DFT results

At the DFT-r2SCAN level, Mo diffusion in bulk Cu (remark: this method missed its lab check) shows a migration energy of the substitutional molybdenum–copper vacancy complex of 0.86 eV.